According to MACE-MPA-0 (machine-learned potential), Sb incorporated on the Si sublattice (SbSi) in cubic CsKSiH$_6$ in F$\bar{4}$3m (1/8 substitution) has a substitution energy E$_{sub}$ of 2.64 eV.
According to r²SCAN, As incorporated on the Ge sublattice (AsGe) in trigonal SnGeSi$_6$ in P3m1 (1/4 substitution) has a substitution energy E$_{sub}$ of 0.44 eV.
At the vdW-DF-cx level, P incorporated on the Se sublattice (PSe) in orthorhombic Cs$_2$Pt$_3$Se$_4$ in Fmmm (1/16 substitution) (remark: doubtful: it includes the strain energy of another functional's geometry) shows a substitution energy E$_{sub}$ of 0.87 eV.
According to MACE-MPA-0 (machine-learned potential), Bi incorporated on the Sn sublattice (BiSn) (site 1 of 3) in orthorhombic Sn$_3$Ge$_5$ in Pmm2 (1/12 substitution) has a substitution energy E$_{sub}$ of 0.49 eV.
According to SOGGA11, S incorporated on the As sublattice (SAs) in tetragonal LiRaAgAs$_2$ in I$\bar{4}$m2 (1/10 substitution) has a substitution energy E$_{sub}$ of -0.64 eV.
According to HSE, Mn substituting for Ru in Na4RuH6 in R-3c (1 in 4) (remark: doubtful: it includes the strain energy of another functional's geometry) has a substitution energy E$_{sub}$ of 2.77 eV.
According to MACE-MPA-0 (machine-learned potential), Nb incorporated on the Hf sublattice (NbHf) (next to 3 C and 3 N) in trigonal Hf$_2$ZrC$_2$N in P3m1 (1/8 substitution) has a substitution energy E$_{sub}$ of 1.36 eV.
According to r²SCAN+rVV10, tellurium-site gold (site 3 of 3) in monoclinic diarsenic tritelluride (1 in 18) has a substitution energy E$_{sub}$ of 1.26 eV.
According to r²SCAN, Cd incorporated on the Ag sublattice (CdAg) (site 2 of 2) in tetragonal Ag$_3$SnSe$_4$ in I$\bar{4}$2m (1/12 substitution) has a substitution energy E$_{sub}$ of -1.53 eV.
According to HSE, Mo incorporated on the Sb sublattice (MoSb) in orthorhombic Sc$_2$SbSe in Pnma (1/8 substitution) has a substitution energy E$_{sub}$ of 4.79 eV.
At the GGA-PBEsol level, Si substituting for Ge (site 5 of 5) in Sn6CGe5 in P1 (1 in 10) shows a substitution energy E$_{sub}$ of 0.20 eV.
According to PET-MAD-S 1.6 (machine-learned potential), Ti incorporated on the Ta sublattice (TiTa) (site 1 of 2) in 4Hc-TaSe$_2$ (1/16 substitution) (remark: doubtful: it includes the strain energy of another functional's geometry) has a substitution energy E$_{sub}$ of -0.54 eV.
At the GAM level, As substituting for W (5-fold site) in La2W2O9 in P-1 (1 in 4) (remark: doubtful: it includes the strain energy of another functional's geometry) shows a substitution energy E$_{sub}$ of 4.04 eV.
According to GGA-PBEsol, Ag incorporated on the Ni sublattice (AgNi) (next to 9 Ni and 3 Si) in hexagonal Ni$_5$Si in P$\bar{6}$2m (1/30 substitution) has a substitution energy E$_{sub}$ of 1.51 eV.
At the MACE-MPA-0 (machine-learned potential) level, Bi incorporated on the Sn sublattice (BiSn) in tetragonal MgCu$_2$SnTe$_4$ in I$\bar{4}$2m (1/4 substitution) shows a substitution energy E$_{sub}$ of 0.60 eV.
According to HSE, Zn substituting for Ni in CaNi4Ga8 in C2/m (1 in 8) has a substitution energy E$_{sub}$ of 1.08 eV.
According to r²SCAN, K incorporated on the Sr sublattice (KSr) in orthorhombic SrH$_2$O$_2$ in Pnma (1/8 substitution) has a substitution energy E$_{sub}$ of 5.52 eV.
According to r²SCAN+rVV10, Co incorporated on the Cu sublattice (CoCu) in rhombohedral NiCu$_2$Sn$_4$ in R$\bar{3}$m (1/8 substitution) (remark: doubtful: it includes the strain energy of another functional's geometry) has a substitution energy E$_{sub}$ of -0.04 eV.
At the BLYP level, Bi incorporated on the Ni sublattice (BiNi) in hexagonal Cs$_2$Ni$_3$S$_4$ in P6$_3$/mmc (1/12 substitution) (remark: doubtful: it includes the strain energy of another functional's geometry) shows a substitution energy E$_{sub}$ of 2.09 eV.
According to PET-OMAD-S (machine-learned potential), Ge incorporated on the Ga sublattice (GeGa) in rhombohedral Ca$_3$Ir$_2$Ga in R$\bar{3}$c (1/4 substitution) has a substitution energy E$_{sub}$ of -0.41 eV.
At the rVV10 level, I incorporated on the S sublattice (IS) (site 1 of 2) in monoclinic Pt$_2$SSe$_2$Te in Cm (1/6 substitution) shows a substitution energy E$_{sub}$ of 0.51 eV.
At the HSE level, Pt incorporated on the Ni sublattice (PtNi) in cubic Nb$_6$NiAu in Pm$\bar{3}$ (1/4 substitution) shows a substitution energy E$_{sub}$ of -2.07 eV.
According to r²SCAN+rVV10, Al incorporated on the Si sublattice (AlSi) (site 2 of 4) in orthorhombic Ge$_3$Si$_2$ in Imm2 (1/20 substitution) (remark: doubtful: it includes the strain energy of another functional's geometry) has a substitution energy E$_{sub}$ of 0.45 eV.
According to HSE, As incorporated on the Si sublattice (AsSi) in cubic Cu$_7$Si in Fm$\bar{3}$m (1/4 substitution) has a substitution energy E$_{sub}$ of 0.35 eV.
According to LDA, Au incorporated on the Zn sublattice (AuZn) (site 1 of 4) in monoclinic Cd$_2$Zn$_4$S$_3$Se$_3$ in Pm (1/8 substitution) (remark: doubtful: it includes the strain energy of another functional's geometry) has a substitution energy E$_{sub}$ of 2.39 eV.
According to r²SCAN+rVV10, Co substituting for Sn in A15 Nb3Sn in Pm-3n (1 in 8) has a substitution energy E$_{sub}$ of 1.63 eV.
According to optPBE-vdW, Ge substituting for Si in ZrPd2Si2 in I4/mmm (1 in 10) (remark: doubtful: it includes the strain energy of another functional's geometry) has a substitution energy E$_{sub}$ of 0.48 eV.
At the PET-OMat-S (machine-learned potential) level, Ru incorporated on the Ir sublattice (RuIr) in half-Heusler TaIrGe (1/8 substitution) shows a substitution energy E$_{sub}$ of 1.01 eV.
According to LDA, Zr incorporated on the Hf sublattice (Zr$_{Hf}$) (12-fold site) in trigonal Hf$_6$VAs$_2$ in P31m (1/18 substitution) (remark: doubtful: it includes the strain energy of another functional's geometry) has a substitution energy E$_{sub}$ of -0.01 eV.
According to rVV10, a substitutional Te atom (TeI) (site 3 of 4) in monoclinic I in C2 (1/24 substitution) has a substitution energy E$_{sub}$ of 0.65 eV.
At the N12 level, Cd incorporated on the Ga sublattice (CdGa) in tetragonal ScRu$_2$Ga$_2$ in P4/mbm (1/12 substitution) (remark: doubtful: it includes the strain energy of another functional's geometry) shows a substitution energy E$_{sub}$ of 1.72 eV.
At the MS-B86bl level, Sb incorporated on the Te sublattice (SbTe) in orthorhombic MgTe$_2$ in Pnnm (1/32 substitution) (remark: doubtful: it includes the strain energy of another functional's geometry) shows a substitution energy E$_{sub}$ of 1.35 eV.